amorphous phase of In-Ga-Zn-O with 10:1:1 cation stoichiometry, In atom (bonded to 5 O; 3.51 Å from the defect) (the lower in coupling of 2 such) at interstitial H (charge +1; as a hydroxyl; nearest metals In at 2.5 Å, In at 2.7 Å, Zn at 2.7 Å, In at 2.9 Å and In at 3.1 Å) by HSE06 on r²SCAN geometries (remark: such values missed their lab check, which had only other elements; a learned potential made the glass) => C_Q(¹¹⁵In) -258 MHz
low-density amorphous InGaZnO4 (4.75 g/cm³), In atom (bonded to 5 O; 3.96 Å from the defect) at interstitial H (charge -1; as a hydroxyl; nearest metals In at 2.5 Å, Zn at 2.6 Å, In at 2.8 Å, Zn at 2.8 Å and Zn at 2.8 Å) by HSE06 on r²SCAN geometries (remark: such values missed their lab check, which had only other elements; a learned potential made the glass; metals trap two of the electrons, and in HSE06 such forms are almost never as stable as charge +1; includes a lasting rearrangement of the glass) => C_Q(¹¹⁵In) -134 MHz
amorphous phase of In-Ga-Zn-O with 4:2:3 cation stoichiometry, In atom (bonded to 6 O; 3.69 Å from the defect) at an O vacancy (charge +2; the missing O was bonded to 2 In and 1 Ga; nearest metals In at 2.3 Å, In at 2.3 Å, Ga at 2.4 Å, Zn at 2.6 Å and Zn at 3.4 Å) by HSE06 on r²SCAN geometries (remark: such values missed their lab check, which had only other elements; a learned potential made the glass) => C_Q(¹¹⁵In) -184 MHz
amorphous In-Ga-Zn oxide (In:Ga:Zn = 3:1:2), In atom (bonded to 5 O at 2.07 to 2.16 Å), defect-free, quenched sample 2 by r²SCAN with semicore states (remark: such values missed their lab check, which had only other elements; a learned potential made the glass) => C_Q(¹¹⁵In) -178 MHz
amorphous In-Ga-O with In:Ga = 1:1, In atom (with a share of the trapped electrons; neighbours O at 2.11, 2.17, 2.17, 2.37 and 2.41 Å; nearest metal In at 2.70 Å; 3.04 Å from the defect) at interstitial H (charge -1; as a hydroxyl; nearest metals In at 2.6 Å, In at 2.7 Å, Ga at 2.8 Å, In at 2.8 Å and In at 3.0 Å) by DFT (r2SCAN) (remark: such values missed their lab check, which had only other elements; a learned potential made the glass; the structure isn't a minimum in HSE06; metals trap two of the electrons, and in HSE06 such forms are almost never as stable as charge +1; includes a lasting rearrangement of the glass; the sign means little, as η is near 1) => C_Q(¹¹⁵In) 155 MHz, quadrupolar asymmetry parameter ηQ 0.95
amorphous In-Ga-O with In:Ga = 1:5, In atom (with a share of the trapped electrons; neighbours O at 2.15, 2.21, 2.21 and 2.56 Å; nearest metal Ga at 2.59 Å; 3.85 Å from the defect) at an O vacancy holding one H (charge -1; as H on metal; the missing O was bonded to 3 Ga; nearest metals Ga at 1.8 Å, Ga at 1.9 Å, Ga at 2.2 Å, Ga at 3.3 Å and Ga at 3.9 Å) by LAK on r²SCAN geometries (remark: such values missed their lab check, which had only other elements; a learned potential made the glass; metals trap two of the electrons, and in HSE06 such forms are almost never as stable as charge +1; the sign means little, as η is near 1) => C_Q(¹¹⁵In) 426 MHz, quadrupolar asymmetry parameter ηQ 0.96
amorphous In-Zn-O with In:Zn = 5:1, In atom (neighbours O at 2.07, 2.12, 2.12 and 2.28 Å; H at 1.98 and 2.10 Å; nearest metal Zn at 3.14 Å; 1.98 Å from the defect) at an O vacancy holding two H (charge 0; as two H on metals; the missing O was bonded to 3 In; nearest metals In at 2.0 Å, In at 2.1 Å, In at 2.3 Å, In at 2.8 Å and In at 3.3 Å) by LAK on r²SCAN geometries (remark: such values missed their lab check, which had only other elements; a learned potential made the glass) => C_Q(¹¹⁵In) 213 MHz, quadrupolar asymmetry parameter ηQ 0.38
amorphous In2O3, In atom (with a share of the trapped electrons; neighbours O at 2.12, 2.17, 2.20 and 2.26 Å; nearest metal In at 3.04 Å; 4.05 Å from the defect) at interstitial H (charge -1; as a hydroxyl; nearest metals In at 2.6 Å, In at 2.7 Å, In at 2.8 Å, In at 2.9 Å and In at 2.9 Å) by DFT (r2SCAN) (remark: such values missed their lab check, which had only other elements; a learned potential made the glass; it may ionize in a larger cell; metals trap two of the electrons, and in HSE06 such forms are almost never as stable as charge +1; includes a lasting rearrangement of the glass) => C_Q(¹¹⁵In) 292 MHz, quadrupolar asymmetry parameter ηQ 0.30